crystal & symmetry & case & method & remark & result \\
\hline
bare, distorted (100) surface of cubic TaN & - & reacted SiH2I2 (split into H2ISi (on Ta) and I (on Ta)), surface concentration Γ = 0.65 nm⁻² & r2SCAN on r2SCAN+rVV10 geometries & the thin slab distorts; the surface is metastable, as it has a lower form; other products may be lower & work function with the adsorbate 4.01 eV \\
RuTi & Pm-3m, no. 221 & H interstitial migration, tunneling neglected, 1 bar H$_{2}$, assuming a dilute solution and no compound formation & RPBE + harmonic transition-state theory on rescaled r2SCAN geometries and vibrations & not checked against measurements & log10 of the permeability in atoms/(m s) (100 °C) 6.2; log10 of the permeability in atoms/(m s) (400 °C) 12.1; log10 of the permeability in atoms/(m s) (800 °C) 14.9 \\
C$_{2}$H$_{6}$* → 2 CH$_{3}$* on Ru(10-11) & - & - & RPBE//rev-vdW-DF2 & not checked against measurements & reaction energy (each species adsorbed separately) -0.21 eV \\
t-HfO$_{2}$:Mg (P42/nmc) with 3.12% Mg on the cation sublattice and 1.56% charge-compensating V_O on the O sublattice & - & film constrained in plane to the (111) net of the polar phase, biaxially strained by -3%, own lowest-energy orientation, alloy modeled by one Hf$_{31}$MgO$_{63}$ SQS & HSE06 on r2SCAN+rVV10 geometries & not checked against measurements; the tetragonal cell is distorted, and is tetragonal only on average & highest filled level relative to the polar Pca21 film's (aligned at the anions) -0.08 eV; lowest empty level relative to the polar Pca21 film's (aligned at the anions) -0.11 eV \\
the gas-phase dissociative ionization e⁻ + CuF(vtms) → Cu(vtms)⁺ (rearranged) + F + 2 e⁻ & - & vtms: vinyltrimethylsilane & ωB97M-V//ωB97X-D3(BJ) & not checked against measurements & thermochemical threshold energy at 0 K 11.06 eV \\
SiH$_{4}$ adsorbed on an α-cristobalite SiO$_{2}$(101) slab carrying 4.9 Si-H per nm² & - & coverage 0.61 × 10¹⁴ cm⁻², molecular state & r2SCAN+rVV10 & not checked against measurements & adsorption energy (negative if bound) -0.18 eV \\
free pair of neutral helium and gallium atoms & - & lowest state found, referenced to the free atoms & scalar-relativistic MP2 & not checked against measurements & interaction energy (2.2 Å apart) 0.241 eV; interaction energy (2.4 Å apart) 0.120 eV; interaction energy (2.6 Å apart) 0.055 eV; interaction energy (2.8 Å apart) 0.021 eV \\
ionizing electron–Hf(NCO)$_{2}$ collision producing Hf(NCO) + NCO⁺ + 2e in the gas phase & - & - & CCSD(T)//ωB97X-D3(BJ) & not checked against measurements & thermochemical threshold energy at 0 K 17.08 eV \\
gas-phase reaction BiH2(OEt) → BiH3 + MeCHO & - & - & ωB97M(2)//PBE0-D3(BJ) & not checked against measurements & activation enthalpy at 298 K (one step) 206.4 kJ/mol \\
reaction between adsorbed Al(CH$_{3}$CH(CH$_{2}$)CH$_{3}$)3 and adsorbed CuCl that yields adsorbed Al(CH$_{3}$CH(CH$_{2}$)CH$_{3}$)3Cl and an adsorbed Cu atom on the Al-terminated (001) surface of θ-CuAl$_{2}$ & - & - & harmonic transition-state theory on rev-vdW-DF2 & this method missed its lab check on barriers; the surface itself rearranges; only an estimate, as no saddle converged; further bonds break past the saddle & log10 of the backward rate constant in s⁻¹ (300 °C, per site at unit coverages) 2.9 \\
MoP & P-6m2 & free-standing 4.93 nm thick (0001) film, 31 atomic layers, both faces Mo-terminated, 300 K, current along [11-20], by projection on atomic spheres & r2SCAN meta-GGA & - & share of the ballistic conductance (layer 13 from the top, Mo) 5.5 %; share of the ballistic conductance (layer 14 from the top, P) 0.3 %; share of the ballistic conductance (layer 15 from the top, Mo) 5.6 %; share of the ballistic conductance (layer 16 from the top, P) 0.3 % \\
hydrogen interstitial near the heterointerface of an amorphous HfO$_{2}$ film on amorphous InGa$_{3}$Zn$_{2}$O$_{8}$ & - & 0.9 Å inside a-InGa$_{3}$Zn$_{2}$O$_{8}$ from interface 1, O coordination number 1 (q = +1) and 1 (q = -1) & HISS & one site in one model; one charge is only metastable; includes a wider rearrangement of the stack; the H stays a proton, with its electrons on the stack's own atoms; the same calculation in HSE06 missed its lab check & transition level above valence band of amorphous InGa3Zn2O8 (+1/0) 5.94 eV \\
m-HfO$_{2}$ & - & O-site vacancy complexed with a Ti dopant on a Hf site, charge -1, spin 1/2, on the O site with 3 Hf at a mean 2.08 Å, about C1 symmetry, nucleus: Hf with 6 O at 2.03 to 2.27 Å, 3.31 Å from the atom with the most spin & r2SCAN on HSE06 geometries & hardly checked against measurements for such a metal; the isotropic part lacks core polarization & isotropic ¹⁷⁷Hf hyperfine coupling a -41.0 MHz; axial ¹⁷⁷Hf hyperfine coupling b (A∥ = a + 2b) -1.79 MHz \\
rock-salt TaC(001) barrier layer of 4 atomic planes between fcc Cu(111) leads & - & bottom/middle/top, surface cell ratio 9:5:9, ε$_{max}$ = 1.3%, in-plane rotation of close-packed rows between adjacent crystals 16° (lower interface), 16° (upper interface), leads co-oriented & r2SCAN meta-GGA & an idealized interface & interlayer spacing (between the lower Cu and the TaC) 2.35 Å; shortest Cu-C distance (between the lower Cu and the TaC) 2.06 Å; shortest Cu-Ta distance (between the lower Cu and the TaC) 2.65 Å \\
reduced-density amorphous InGaZnO$_{4}$ (ρ = 4.75 g cm⁻³) & - & H atom (neighbours Ga at 1.54 Å (which has 3 O); nearest O at 2.78 and 2.96 Å) at interstitial H (charge -1; as H on metal; nearest metals Ga at 1.5 Å and In at 3.3 Å) & HSE06 on r2SCAN geometries & such values missed their lab check, which had only other elements; a learned potential made the glass; usually not the lowest form at this charge & quadrupole coupling C_Q of ²H 0.078 MHz; field-gradient asymmetry η 0.03 \\
beta-SiC & - & Mn dopant on a C site, chemical potentials referenced to the elemental phases & HSE06 hybrid DFT & a hybrid suits this metal reservoir poorly; not checked against measurements & formation energy with Fermi level in mid gap 4.89 eV; most stable charge with Fermi level in mid gap 2 e; formation energy with Fermi level at valence band top (charge +2) 2.66 eV; formation energy with Fermi level at valence band top (charge +1) 4.22 eV; formation energy with Fermi level at valence band top (charge 0) 6.32 eV \\
SiCl$_{3}$CH$_{3}$(ads) → SiCl$_{2}$CH$_{3}$(ads) + Cl(ads) on HfSi(210) (Si termination, b < c < a setting) & - & - & rev-vdW-DF2 & - & Si-Cl distance in the transition state (breaking bond) 2.12 Å; magnitude of the transition state's imaginary frequency (rigid slab) 64 cm-1; net Bader charge on the adsorbate in the transition state -0.16 e; zero-point correction to the forward barrier -0.02 eV \\
gaseous WOCl4(NHMe2) & - & name: tetrachloro(dimethylamine)oxotungsten & ωB97M-V//ωB97X-D3(BJ) & - & W 5d share of the extra electron's orbital in the relaxed anion 68 %; Cl 3p share of the extra electron's orbital in the relaxed anion 28 %; root-mean-square radius of the extra electron's orbital in the relaxed anion 1.7 Å \\
reaction NbCp(CO)4(g) + Si2H6(g) → NbSi2(s) + 5/3 CH3CCH(g) + 4 CO(g) + 13/6 H2(g) & - & - & ωB97M(2) with measured sublimation enthalpies and rev-vdW-DF2's formation energy of the solid & the same calculation in ωB97M-V missed its lab check & reaction enthalpy at 298 K 2.20 eV \\
gaseous BH(NH2) & - & name: amidohydridoboron & PBE0-D3(BJ)//ωB97X-D3(BJ) & not checked against measurements; more diffuse functions might bind the anion more; the ion is at best metastable & adiabatic electron affinity -0.28 eV; anion vertical detachment energy -0.05 eV \\
SiO2 on the polar faces of 4H-SiC (model 4) & - & C atom (bonded to 1 O at 1.47 Å and 3 Si at 1.87 to 1.92 Å; 0.8 Å into the 4H-SiC from the interface at the C face (000-1) of 4H-SiC) in a stack & HSE06 hybrid DFT & one small model of the interface & intrinsic-atomic-orbital (IAO) charge of C (ground state) -0.58 e \\
the gas-phase reaction GaCl2(OMe) → GaHCl2 + HCHO & - & - & r2SCAN-D4//PBE0-D3(BJ) & not checked against measurements & reaction enthalpy at 298 K 132.6 kJ/mol \\
SiO$_{2}$/Si(001) stack & - & added O atom (bonded to 1 H at 1.05 Å and 1 Si at 1.57 Å with an angle of 119°; 2.8 Å into the amorphous SiO2 from the interface) at a Si dangling bond (backed by three O) with added O (charge -1; 3.0 Å into the amorphous SiO2 from the interface) in a stack & HSE06 hybrid DFT & one small model of the interface; a bond of the stack has broken & intrinsic-atomic-orbital (IAO) charge of O (ground state) -0.89 e \\
one Ag adatom on 4% biaxially tensile-strained free-standing monolayer 1H-MoS$_{2}$ with two S vacancies, one on each face, as near as they can be & - & - & RPBE on r2SCAN+rVV10 geometries & not checked against measurements; assumes that the spin changes freely & barrier to pass through the sheet from where it lands 2.00 eV \\
bare Cu(111) & - & C atom (bonded to 2 O and C) of intact adsorbed CF3COOH, coverage 1.14 per nm² & r2SCAN on r2SCAN+rVV10 geometries & - & Bader charge of C (ground state) 1.71 e; Bader charge of C (with the core hole, counting its charge) 0.46 e; adsorbate's gain of Bader electrons with the core hole (which overstates the charge transfer) 1.00 \\
a-InGaZnO (In:Ga:Zn = 2:1:1) & - & O atom (bonded to 1 In, 1 Ga and 2 Zn; 2.36 Å from the defect) at an O vacancy (charge 0; the missing O was bonded to 2 In and 2 Zn; nearest metals In at 1.3 Å, In at 1.8 Å, Zn at 2.3 Å, Zn at 2.7 Å and Ga at 3.5 Å) & r2SCAN meta-GGA & such values missed their lab check; a learned potential made the glass; includes a lasting rearrangement of the glass & quadrupole coupling C_Q of ¹⁷O -3.21 MHz; field-gradient asymmetry η 0.87 \\
clean TiN(100) surface after addition of 5.6 F/nm² & - & recoil ejection of TiF from the surface, individual trajectory after a 8.993 eV surface-normal kick toward the vacuum on TiF as a whole, linked to the slab by 5 Ti–N bonds, its Ti located 1.79 Å below the uppermost atom, 0.71 nm² cell at 0 K & r2SCAN molecular dynamics & - & kinetic energy of the TiF along the normal (at 10.15 fs) 8.25 eV; kinetic energy of the TiF along the normal (at 21.66 fs) 6.32 eV; kinetic energy of the TiF along the normal (at 34.67 fs) 4.08 eV; kinetic energy of the TiF along the normal (at 50.7 fs) 2.55 eV; kinetic energy of the TiF along the normal (at 70.35 fs) 1.81 eV; kinetic energy of the TiF along the normal (at 95.61 fs) 1.41 eV \\
N vacancy near the Si$_{3}$N$_{4}$/polar-Al$_{0.25}$Ga$_{0.75}$N interfaces & - & 1.4 Å into the Al0.25Ga0.75N from interface 1, the metal face, (0001), of Al0.25Ga0.75N against Si3N4, total charge +2, reaction: H in the N vacancy → the vacancy + H on a nearby anion & HSE06 + transition-state theory with a kT/h prefactor & one path at one site in one model; not checked against measurements & log10 of the zero-point-corrected forward rate per second (at 125 °C) -16.5; log10 of the zero-point-corrected forward rate per second (at 400 °C) -4.3 \\
clean α-Al$_{2}$O$_{3}$(0001) surface & - & surface Al atom (bonded to 6 O; 1.3 Å below the surface's top heavy atom; one of 7 alike) & PBEsol ΔSCF on r2SCAN+rVV10 geometries & its calibration, in a metal, may not carry over & core-level Al 2p3/2 binding energy (from the vacuum level, calibrated to one measured line) 78.45 eV \\
Mo(CH2CHCH2)Cp(CO)2 adsorbed on Mo(110) precovered with 1.7 (Cp) per nm² & - & slab cell with a surface area of 1.75 nm² & rev-vdW-DF2 & this method missed its lab check on clean surfaces; an adsorbed state may be short-lived; it may split as it lands & change in adsorption energy from the clean surface (positive if weaker) 0.12 eV \\
a-InGaZnO (In:Ga:Zn = 3:1:2) & - & In atom (bonded to 5 O; 3.33 Å from the defect) at an O vacancy (charge +2; the missing O was bonded to 1 In, 1 Ga and 2 Zn; nearest metals Zn at 2.0 Å, Zn at 2.3 Å, In at 2.6 Å, Ga at 2.6 Å and In at 3.3 Å) & r2SCAN meta-GGA & such values missed their lab check, which had only other elements; a learned potential made the glass & quadrupole coupling C_Q of ¹¹⁵In 251 MHz; field-gradient asymmetry η 0.82 \\
zircon-type HfSiO$_{4}$ & - & O-site vacancy complexed with a N dopant on an O site, q = -1 & r2SCAN meta-GGA & - & Bader charge of Hf (one atom 1.7 Å from the defect's centre) 2.58 e; Bader charge of Hf (one atom 1.8 Å from the defect's centre) 2.59 e; Bader charge of Si (one atom 2.5 Å from the defect's centre) 1.88 e; Bader charge of O (mean over 4 atoms 2.7 Å from the defect's centre) -1.48 e; Bader charge of Si (one atom 2.8 Å from the defect's centre) 3.14 e; Bader charge of O (one atom 3.0 Å from the defect's centre) -1.50 e \\